DFT results

| Formula | Case | Theory | Remark | Result |
|---|---|---|---|---|
| Be and Ti co-doped wurtzite AlN (25% and 25% of cation sites, respectively) | relaxed lattice parameters and positions (zero stress), one Al₂₄Be₁₂Ti₁₂N₄₈ SQS, no configurational averaging | r2SCAN+rVV10 | - | mean internal parameter u 0.3946 |
| SiMe3Cl adsorbed on bare 4H-SiC(11-20) | coverage 0.93 per nm², reacted: split into SiC2H6Cl (on C and Si) and CH3 (on Si), 1 Si-C bond opened | ωB97M-V//r2SCAN+rVV10 | the same calculation in r2SCAN+rVV10 missed its lab check; other products may be lower | reactive adsorption energy from the gas (negative if exothermic) -3.37 eV |
| a free-standing (110) film of 4 cation layers cut from non-polar orthorhombic (Pbcn) Hf0.5Zr0.5O2 | indexed on a 5.0 × 5.7 × 5.2 Å cell, Hf and Zr in alternate planes, with 2 H2O taken up on each face per 39 Å² cell | r2SCAN on r2SCAN+rVV10 geometries | not checked against measurements | energy relative to the bulk monoclinic (P21/c) phase and free H2O at 0 K 104.1 meV per cation; energy of the crystal that it was cut from relative to the bulk monoclinic (P21/c) phase 107.5 meV per cation |
| (100)-oriented t-ZrO₂ (P42/nmc) between two nickel (001) electrodes shorted together | film of 8 cation layers held to the polar phase's cell, pseudocubic indexing, 4-fold axis in-plane and aligned with the polar phase's long axis, face-centred cubic Ni in-plane strained to the film, abrupt, single domain | RPBE on r2SCAN+rVV10 geometries | not checked against measurements | out-of-plane electric field in the film (magnitude) 0.0 MV/cm |
| amorphous In-Ga-Zn-O (In:Ga:Zn = 2:3:1) | Ga atom (bonded to 4 O at 1.82 to 1.86 Å), pristine, quenched model 3 | r2SCAN meta-GGA | such values missed their lab check; a learned potential made the glass | quadrupole coupling C_Q of ⁷¹Ga 10.1 MHz; field-gradient asymmetry η 0.47 |
| amorphous oxide of Ga and Zn in the atomic ratio 1:1 | Ga atom (bonded to 5 O at 1.86 to 2.14 Å), pristine, quenched model 4 | r2SCAN meta-GGA | such values missed their lab check; a learned potential made the glass | quadrupole coupling C_Q of ⁷¹Ga 12.7 MHz; field-gradient asymmetry η 0.53 |
| GaF₃(011̄2) (5-fold-coordinated site) | reaction Ga(NMe3)* + 3 F* → Ga vacancy + GaF3(NMe3)(g) at a top Ga atom (originally bonded to 5 F), periodic surface cell, 2.01 nm² in area | r2SCAN+rVV10 | not checked against measurements | desorption energy of the etch product 4.83 eV |
| adsorbed W monomer on a pseudomorphic Re double layer on Ru(0001) | - | GGA-PBEsol | the same calculation in r2SCAN+rVV10 missed its lab check on metal adatoms; the added element's arrangement is assumed | adsorption energy from the free atom (negative if bound) -7.096 eV |